PET-MAD-S 1.6 (machine-learned potential) gives ZnSiSe [P3m1] a bulk elastic modulus of 66 GPa. HSE06 gives indium nickel fluoride (InNiF3) [Pm-3m] a cell volume per atom of 13.9 Å³ per atom. BEEF-vdW predicts that GeTa2Se4 [C2/m] (remark: doubtful: it includes the strain energy of another functional's geometry) has a formation energy from the elements of -0.53 eV/atom. PBEsol gives zirconium telluride (ZrTe) [P6_3mc] an energy relative to the P-6m2 phase of 608.9 meV atom⁻¹.